DFT results

[harmonic transition-state theory on RPBE//rev-vdW-DF2] reaction Al(CH3)2Cl* → Al(CH3)2* + Cl* on Al/Ni-terminated NiAl(110) with 2.4 dmap (1-dimethylamino-2-propoxide) per nm² preadsorbed, 1.64 nm² cell, dmap: 1-dimethylamino-2-propoxide (remark: the layer has a lower arrangement that the search missed; may be too fast, as any rise to the separated fragments isn't counted): lg(k_fwd/s⁻¹) at 200 °C = 10.0, lg(k_fwd/s⁻¹) at 300 °C = 10.5, lg(k_fwd/s⁻¹) at 400 °C = 10.8
[r2SCAN meta-GGA] non-crystalline Ga-Zn oxide of metal composition Ga:Zn = 1:2, O atom (bonded to 1 Ga and 3 Zn; 3.36 Å from the defect) at an O vacancy holding one H (charge -1; as H on metal; the missing O was bonded to 1 Ga and 3 Zn; nearest metals Zn at 1.7 Å, Ga at 1.9 Å, Zn at 1.9 Å, Zn at 2.0 Å and Zn at 3.5 Å) (remark: such values missed their lab check; a learned potential made the glass; it may ionize in a larger cell; metals trap two of the electrons, and in HSE06 such forms are almost never as stable as charge +1): ¹⁷O quadrupolar coupling constant C_Q = -2.32 MHz, EFG asymmetry parameter η = 0.88
[HSE06 on r2SCAN geometries] non-crystalline In-Ga oxide of metal composition In:Ga = 3:1, O atom (bonded to 1 In and 2 Ga; 2.55 Å from the defect) at an O vacancy holding one H (charge +1; as H on metal; the missing O was bonded to 2 In and 2 Ga; nearest metals Ga at 1.9 Å, In at 2.3 Å, Ga at 2.4 Å, In at 2.5 Å and Ga at 3.4 Å) (remark: such values missed their lab check; a learned potential made the glass; the structure isn't a minimum in HSE06; includes a lasting rearrangement of the glass; the sign means little, as η is near 1): ¹⁷O quadrupolar coupling constant C_Q = 5.24 MHz
[r2SCAN+rVV10] SrZrO3 perovskite (2 Y_Zr + 1 O vacancy per 8 f.u.), lowest arrangement found, stress-free, space group Pm, pseudocubic axes a ≤ b ≤ c (remark: not checked against measurements; the cell is polar, so this may be a frozen ferroelectric's response; includes local shifts around the defects): ionic polarisation using formal charges = 3.3 μC cm⁻²
[r2SCAN meta-GGA] non-crystalline In-Zn oxide of metal composition In:Zn = 1:3, O atom (bonded to 1 In and 3 Zn; 3.03 Å from the defect) at interstitial H (charge +1; as a hydroxyl; nearest metals Zn at 2.3 Å, Zn at 2.4 Å, In at 2.7 Å, Zn at 2.9 Å and Zn at 3.2 Å) (remark: not checked against measurements; a learned potential made the glass; includes a lasting rearrangement of the glass; without the cell's charged background, about 0.2 eV higher per unit of positive charge; with the core hole its sign may differ): O 1s BE shift (initial state only) vs. mean O BE of the defect-free film = 0.42 eV, initial-state O 1s core-level binding energy shift relative to the same atom in the defect-free structure = 0.15 eV
[r2SCAN meta-GGA] TiSi (Pnma), interstitial Au (remark: not checked against measurements; it pushes an atom of Si off its site): E_sol(Au) vs. bulk Au = 4.38 eV
[HSE06-D3(BJ)//r2SCAN+rVV10] LaF3(0001), reaction La(acnac)3* → La vacancy + La(acnac)3(g) (acnac = 4-iminopent-2-en-2-olate) at a top La atom (originally bonded to 9 F), 1.33 nm² cell (remark: not checked against measurements; a state may be metastable; crowded by its periodic images): E_des of the etch product = 4.54 eV
[transition-state theory with Eckart tunneling on r2SCAN-D4//ωB97X-D3(BJ)] Ta(CH3)2(NH2)Cl2 + NH3 → Ta(CH3)(NH2)2Cl2 + CH4 (gas-phase protonolysis) (remark: the same calculation in ωB97M-V missed its lab check on rates): log10 rate constant (cm3 molecule-1 s-1, 100 °C, high-P limit) = -20.2, log10 rate constant (cm3 molecule-1 s-1, 200 °C, high-P limit) = -19.0, log10 rate constant (cm3 molecule-1 s-1, 300 °C, high-P limit) = -18.1, log10 rate constant (cm3 molecule-1 s-1, 400 °C, high-P limit) = -17.4
[RPBE//rev-vdW-DF2] reaction AlH(CH3)2* → AlH(CH3)* + CH3* on Al-terminated RuAl(100) precovered with 1.9 chd per nm², 1.61 nm² cell, chd: 1,3-cyclohexadiene (remark: this method puts whole depositions too far uphill): energy of reaction with all species adsorbed separately = 0.15 eV
[rev-vdW-DF2] CCCCC adsorbed on Al/Cu-terminated θ-CuAl2(101) (remark: the surface itself rearranges): net charge of the adsorbed species by Bader analysis = -2.87 e, work function change upon adsorption at one adsorbate per 1.41 nm² = 0.20 eV, largest harmonic frequency of the adsorbed species = 1865 cm⁻¹
[PBEsol ΔSCF on r2SCAN+rVV10 geometries] bare W(110) slab, O atom (bonded to C and Si, and to W of the surface; one of 2 alike) of intact adsorbed Si(OEt)4, coverage 0.88 per nm² (remark: its lab check passed, but had no case like this; partly dissociated, with a bond stretched by over 18%; at best metastable, as a reacted form is lower): O 1s binding energy (referenced to the Fermi level, calibrated to one measured line) = 532.30 eV
[rev-vdW-DF2] transition state of oxygen in-diffusion at the (10-11) surface of ruthenium, 1.5 O atoms/nm², between its most stable site on the surface and that up to 2.15 Å deep: greatest distance moved by a host atom = 0.80 Å, E_strain(host) = 2.17 eV